First-principles data

crystal & case & theory & distance between the Al-Al neighbours that the load stretches most (at 0% strain) [Å] & radius of the largest void, to the nearest nucleus (at 0% strain) [Å] \\
\hline
fcc Al Σ5(210)[001] symmetric tilt grain boundary with substitutional Cd & one Cd atom per 0.18 nm² of boundary, pulled along its normal at 0 K with the lateral lattice held, 32-site bicrystal 4.0 Å across at its narrowest with boundaries 15 Å apart, strain counted from the clean bicrystal's length & r2SCAN & 2.62 & 2.4 \\